Crystal & Space group & Method & Result \\
\hline
GaSeCl & Pnnm, No. 58 & r2SCAN+rVV10 & conduction-band effective mass 0.32 m_e \\
MoP$_2$Se$_2$ & P6$_3$/mmc, No. 194 & r2SCAN+D4 & ρ 5.03 g/cm3; E$_{hull}$ (compound itself excluded from the hull) 32 meV per atom \\
ZrTiSb & I4/mmm & r2SCAN+rVV10 & ρ 7.07 g/cm3; E$_{hull}$ (compound itself excluded from the hull) -51 meV per atom; energy of cohesion 5.31 eV per atom; density of states at the Fermi level 0.56 per eV per atom \\
KCdScTe3 & Cmmm & r2SCAN meta-GGA & E$_{form}$ -1.12 eV per atom \\